Simulation summary

| formula | system | functional | remark | classical electron-capture energy barrier from the crossing of the configuration-coordinate curves, initial charge 0 [eV] | non-radiative electron-capture barrier by Marcus theory, starting from charge state 0 [eV] |
|---|---|---|---|---|---|
| baddeleyite-type hafnia | Os replacing Hf (OsHf), spin state with total moment 2 μB for defect charge 0 and 1 μB for defect charge -1 | r2SCAN | such barriers missed their lab check, and real ones can be far lower | 0.32 | 0.29 |